When Al4Ag4S5O3 (P1) is calculated with evGW0@PBEsol, the theoretical electronic band gap is 2.02 eV.

When HfSn2O6 (P-31m) is calculated with r2SCAN, the static εr is 16.0.

When ordered Ga0.2In0.8As0.6P0.4 (R3m) is calculated with HSE06, the average volume per atom is 26.3 Å³/atom.

When ScRhCuZn (F-43m) is calculated with LDA, the electronic density of states near the Fermi level (within about 0.2 eV) is 0.568 states/eV per atom and the average electron speed at the Fermi level is 5.023 10⁵ m/s.

When Mg2AgAlS4 (magnesium silver aluminum sulfide) (I-42m) is calculated with PBEsol, the electron effective mass m* is 0.23 m0.

When CeIrSi3 (I4mm) (on the lattice of LuIrSi3) is calculated with PBEsol, the average nearest-neighbour interatomic distance is 2.465 Å and the average distance from the Ce site to its 17 nearest neighbors is 3.177 Å.

When SrPb2S3 (strontium lead sulfide) (P-3m1) is calculated with PET-MAD-S 1.6 (machine-learned potential), the G_VRH is 30.37 GPa, the polycrystalline Young's modulus (Hill) is 76.76 GPa, the c11 is 92.58 GPa, the c12 is 30.20 GPa, the c13 is 40.65 GPa and the c33 is 79.32 GPa.

When ZrCo2Sb2 (zirconium cobalt antimonide) (I4/mmm) is calculated with HSE12 (remark: doubtful: it relaxed to a cell whose proportions differ from the given one's by over 8%; without LO-TO splitting), the highest Γ-point phonon frequency is 256 1/cm.